Q: What does r²SCAN give for polar orthorhombic (Pca21) Hf0.5Zr0.5O2 with Sr on 9.38% of the cation sites and compensating vacancies on 4.69% of the O sites (stress-free, one quasi-random Zr15Hf14Sr3O61 cell) (remark: not checked against measurements)?
A: The mean optical dielectric constant is 4.66.

Q: What does RPBE on r²SCAN+rVV10 geometries give for Cs on free-standing graphene with an O_4 divacancy (O substituting rim carbons) (remark: the same calculation in r2SCAN+rVV10 missed its lab check)?
A: The binding energy at the global-minimum site with respect to the free atom, positive if bound is 1.25 eV, the energy at the top of the pass-through barrier, relative to the atom far from the sheet is 4.46 eV, the lowest-energy-site energy with respect to an adatom on the pristine monolayer is -0.16 eV and the ΔETS for passing through the sheet (ref. adatom on pristine sheet) is 5.56 eV.

Task: estimate the r²SCAN molecular dynamics result for one impact of a neutral 4 eV Xe atom on bare (111) face of Pt (θi = 45° from the normal, impact parameters b1 = 0.92 Å and b2 = 1.05 Å (both top-layer Pt), Ts = 0 K, at F_max on the projectile) (remark: one trajectory, not a mean).
Answer: net force on the projectile 8.4 eV/Å, distance between the projectile and the nearest Pt atom 2.24 Å, instantaneous penetration depth of the projectile from the topmost host atom (negative above it) -2.06 Å and projectile's kinetic energy 1.50 eV

Task: estimate the LAK on r²SCAN geometries result for an In atom (neighbours O at 2.04, 2.10, 2.12 and 2.23 Å; H at 1.77 Å; nearest metal Zn at 2.99 Å; 1.77 Å from the defect) at an O vacancy holding one H (charge +1; as H on metal; the missing O was bonded to 4 In; nearest metals In at 2.0 Å, In at 2.3 Å, In at 2.4 Å, In at 2.4 Å and In at 3.4 Å) in amorphous In-Ga-Zn-O (In:Ga:Zn = 3:1:2) (remark: such values missed their lab check, which had only other elements; a learned potential made the glass; the structure isn't a minimum in HSE06; includes a lasting rearrangement of the glass).
Answer: quadrupole coupling constant C_Q of ¹¹⁵In -250 MHz and ηQ 0.70

Task: estimate the r²SCAN result for the N_O defect in a-In-Ga-Zn-O with a cation ratio of In:Ga:Zn = 1:1:4 (site: O, original coordination: 2 Zn (1.97, 1.97 Å) + 2 In (2.08, 2.48 Å), Fermi level: CBM, reference states: ½N₂ and ½O₂) (remark: a learned potential made the glass; not checked against measurements, and a related check on crystals missed; a single hole may be bound too weakly; one site in one model).
Answer: energy of formation for charge state 0 4.68 eV

Q: What does r²SCAN+rVV10 give for a polar o-phase (Pca21) Hf₀.₅Zr₀.₅O₂ (011) film with 12 layers of metal ions and vacuum on both sides (polarization along c, alternating Hf and Zr planes, 1 F⁻ adsorbed on the positive surface and as many O replaced by F on the negative surface per 37 Å² cell) (remark: not checked against measurements)?
A: The effective coordination number CN_eff for cation plane 1, starting from the surface with positive polarization charge is 5.5, the effective coordination number CN_eff for cation plane 2, starting from the surface with positive polarization charge is 6.5, the effective coordination number CN_eff for cation plane 3, starting from the surface with positive polarization charge is 6.8, the effective coordination number CN_eff for cation plane 4, starting from the surface with positive polarization charge is 6.7, the effective coordination number CN_eff for cation plane 5, starting from the surface with positive polarization charge is 6.8 and the effective coordination number CN_eff for cation plane 6, starting from the surface with positive polarization charge is 6.8.

Task: estimate the PBE0-D3(BJ) result for the gas-phase reaction AlCl2(SMe) → AlCl2 + SMe (remark: not checked against measurements).
Answer: bond strength as the dissociation enthalpy at T = 298 K 353.7 kJ mol⁻¹ and ΔS_rxn at 298 K and 1 bar 158 J/(mol K)

Task: estimate the r²SCAN result for W replacing In, plus added H, near the interface of an amorphous Al₂O₃ layer on amorphous In₃GaZn₂O₈ (2.5 Å deep in a-In₃GaZn₂O₈, measured from interface 1) (remark: one site in one model; includes a wider rearrangement of the stack; its depth differs with its charge; not checked against measurements).
Answer: binding energy of H relative to interstitial H at 5.3 Å into the amorphous In₃GaZn₂O₈, positive for bound, EF at the a-In₃GaZn₂O₈ VBM 0.28 eV, E_bind (> 0 if bound) relative to interstitial H 5.3 Å into amorphous In₃GaZn₂O₈, EF at mid-gap (a-In₃GaZn₂O₈) 0.28 eV and hydrogen binding energy with respect to interstitial H 5.3 Å into amorphous In₃GaZn₂O₈ (positive = bound), Fermi level at the conduction-band minimum of amorphous In₃GaZn₂O₈ 0.28 eV

Q: What does RPBE//r²SCAN+rVV10 give for the reaction Hf* + 4 F* + 2 HBr(g) → Hf vacancy + HfF2Br2(g) + 2 HF(g) at a top Hf atom (originally bonded to 6 F) on amorphous HfF₄ model (surface area of 1.39 nm² per cell) (remark: r2SCAN+rVV10 missed its lab check on which materials etch; one site of one small amorphous model)?
A: The overall reaction energy, normalised to the number of atoms removed is 1.16 eV.

Task: estimate the PBEsol on HSE06 geometries result for the (Sb_{Si}–Cᵢ) defect complex in Si-I (charge 0, spin 1/2, about Cs symmetry, nucleus: Si with 4 Si at 2.33 to 2.36 Å, 3.71 Å from the atom with the most spin, mean of 2 alike) (remark: the isotropic part lacks core polarization).
Answer: isotropic hyperfine interaction with the ²⁹Si nucleus -15.2 MHz and silicon-29 dipolar hyperfine coupling constant (A∥ − A_iso)/2 -2.78 MHz

Q: What does r²SCAN+rVV10 give for a pseudomorphic Rh film on monolayer WS₂ (3 atomic layers)?
A: The WF is 4.65 eV, the d_min(first layer–S_sub) is 2.31 Å, the net Bader charge per atom of the first layer is 0.04 e, the layer-resolved Hirshfeld spin moment per atom of the top layer, absolute value is 1.43 Bohr magnetons and the surface d-band center vs. EF, top layer is -1.49 eV.

Task: estimate the optB88-vdW//r²SCAN+rVV10 result for the reaction MoOF4 → MoOF3* + F* (opening one of the surface's Si-O bonds) on amorphous SiO₂ surface with an OH density of 4.1 nm⁻² (A = 1.45 nm² per cell) (remark: not checked against measurements; one patch of a glass that a learned potential made; the slab has a lower form).
Answer: reaction energy from the separated reactants to the adsorbed products -1.41 eV